## Si5CGe4 (I-4m2), at 12 GPa
DFT (PBEsol) results
density of states within about 0.2 eV of the Fermi level: 0.102 states/eV per atom

## Cu2Pt (Cmcm)
DFT (PBEsol) results
density of states within about 0.2 eV of the Fermi level: 0.313 states/eV per atom
Drude plasma energy (mean over directions): 5.481 eV
resistivity times mean free path, ρλ (mean over directions): 11.63 10⁻¹⁶ Ω m²

## LiMoOsAl (F-43m), +2.4% biaxial strain in the (001) plane
r²SCAN+SOC results
density of states within about 0.2 eV of the Fermi level: 0.103 states/eV per atom
energy relative to the unstrained cell: 13.36 meV/atom
mean in-plane stress, positive in tension: 6.428 GPa

## SrFeCoSi2 (I-4m2), +0.75% biaxial strain in the (001) plane
MS-B86bl results
density of states within about 0.2 eV of the Fermi level: 0.556 states/eV per atom
energy relative to the unstrained cell: 1.247 meV/atom
mean in-plane stress, positive in tension: 1.703 GPa

## Be4IrTl (F-43m)
MS0 results
density of states within about 0.2 eV of the Fermi level: 0.183 states/eV per atom

## 4H-metallic silver (P6_3/mmc), -1.2% uniaxial strain along [11-20]
DFT (r2SCAN) results
density of states within about 0.2 eV of the Fermi level: 0.266 states/eV per atom
mean Fermi velocity: 14.25 10⁵ m/s
uniaxial stress, positive in tension: -1.324 GPa

## CrMn2Ni (P4/mmm), -0.75% uniaxial strain along [100]
DFT-LDA results
remark: doubtful
density of states within about 0.2 eV of the Fermi level: 1.121 states/eV per atom
mean Fermi velocity: 1.930 10⁵ m/s
spin polarisation near the Fermi level: -14.37 %
largest spin moment on one atom: 2.795 μB

## V5Sn (Cmmm)
WC results
density of states within about 0.2 eV of the Fermi level: 0.950 states/eV per atom

## LuWO4 (Cmmm)
PBEsol+U results
density of states within about 0.2 eV of the Fermi level: 0.469 states/eV per atom

## SnGe3 (R3m), +0.5% biaxial strain in the (0001) plane
optB88-vdW results
density of states within about 0.2 eV of the Fermi level: 0.072 states/eV per atom

## Pt2CuAl (I4/mmm)
DFT (PBEsol) results
density of states within about 0.2 eV of the Fermi level: 0.246 states/eV per atom
mean Fermi velocity: 9.449 10⁵ m/s
shear modulus (Hill average): 81.90 GPa
Young's modulus (Hill average): 218.7 GPa
elastic constant C11: 310.7 GPa
elastic constant C12: 170.9 GPa

## LaAgZn2 (F-43m)
HISS results
density of states within about 0.2 eV of the Fermi level: 0.393 states/eV per atom
mean Fermi velocity: 5.558 10⁵ m/s
shear modulus (Hill average): 6.14 GPa
Young's modulus (Hill average): 17.84 GPa
elastic constant C11: 89.12 GPa
elastic constant C12: 50.93 GPa

## Ti3Pt4 (I4/mmm), -0.8% uniaxial strain along [100]
DFT (r2SCAN) results
density of states within about 0.2 eV of the Fermi level: 0.710 states/eV per atom
energy relative to the unstrained cell: 0.273 meV/atom
uniaxial stress, positive in tension: -0.652 GPa

## MgRhCu2 (P4/mmm)
HISS results
density of states within about 0.2 eV of the Fermi level: 0.283 states/eV per atom
mean Fermi velocity: 7.114 10⁵ m/s

## HfMoSe2Te2 (P-6m2), on the lattice of TiMoSe2Te2
rVV10 results
density of states within about 0.2 eV of the Fermi level: 0.616 states/eV per atom

## LuCo4Au (F-43m)
DFT (PBEsol) results
remark: doubtful
density of states within about 0.2 eV of the Fermi level: 1.325 states/eV per atom

## Ta2V2CN (P3m1)
r²SCAN+SOC results
density of states within about 0.2 eV of the Fermi level: 0.423 states/eV per atom

## Heusler FeCo2Ge (Fm-3m)
TM results
density of states within about 0.2 eV of the Fermi level: 0.688 states/eV per atom
mean Fermi velocity: 3.048 10⁵ m/s
spin polarisation near the Fermi level: -51.40 %
largest spin moment on one atom: 2.932 μB

## LaAgZnIn (F-43m)
PBEsol+D3(BJ) results
density of states within about 0.2 eV of the Fermi level: 0.416 states/eV per atom
mean Fermi velocity: 7.646 10⁵ m/s

## titanium(III) phosphide (TiP) (P-6m2)
LAK results
density of states within about 0.2 eV of the Fermi level: 0.295 states/eV per atom
mean Fermi velocity: 3.746 10⁵ m/s
spin polarisation near the Fermi level: 15.49 %
largest spin moment on one atom: 0.634 μB

## AlBNAs (Pmm2), on the lattice of AlBNP
DFT (PBEsol) results
density of states within about 0.2 eV of the Fermi level: 0.173 states/eV per atom
mean Fermi velocity: 8.616 10⁵ m/s

## MAX-phase Zr2InN, +1.5% uniaxial strain along [0001]
DFT (r2SCAN) results
density of states within about 0.2 eV of the Fermi level: 0.398 states/eV per atom
energy relative to the unstrained cell: 2.183 meV/atom
uniaxial stress, positive in tension: 2.622 GPa

## hcp elemental iron
vdW-DF2 results
density of states within about 0.2 eV of the Fermi level: 1.429 states/eV per atom
mean Fermi velocity: 3.337 10⁵ m/s

## TaMo8 (I4/mmm), +2.25% shear strain between [001] and [100]
v2-sregTM results
density of states within about 0.2 eV of the Fermi level: 0.516 states/eV per atom

## LaPtSiN (P4/nmm)
optB88-vdW results
density of states within about 0.2 eV of the Fermi level: 0.423 states/eV per atom

## In3GaN3Sb (Pm)
hybrid DFT (HSE06) results
density of states within about 0.2 eV of the Fermi level: 0.156 states/eV per atom

## Lu3Zr (Pm-3m)
hybrid DFT (HSE06) results
density of states within about 0.2 eV of the Fermi level: 1.372 states/eV per atom

## In5N4P (R3m)
hybrid DFT (HSE06) results
density of states within about 0.2 eV of the Fermi level: 0.060 states/eV per atom

## Heusler TiNi2Ga (Fm-3m)
DFT (r2SCAN) results
density of states within about 0.2 eV of the Fermi level: 0.783 states/eV per atom
mean Fermi velocity: 3.068 10⁵ m/s

## Ir2PtNi (I-4m2), +1.5% biaxial strain in the (001) plane, other dimensions held
vdW-DF-cx results
density of states within about 0.2 eV of the Fermi level: 1.240 states/eV per atom
mean Fermi velocity: 3.261 10⁵ m/s
energy relative to the unstrained cell: 14.12 meV/atom
mean in-plane stress, positive in tension: 9.830 GPa

## FeSnF6 (R-3)
r²SCAN+SOC results
density of states within about 0.2 eV of the Fermi level: 0.635 states/eV per atom
largest spin moment on one atom: 3.743 μB
largest orbital moment on one atom, in size: 0.131 μB

## Zr2AgAl (P4/mmm), +1% uniaxial strain along [110]
r²SCAN+SOC results
remark: doubtful: the average over energy may be far from the value at the Fermi level itself, and can even change the other way
density of states within about 0.2 eV of the Fermi level: 0.800 states/eV per atom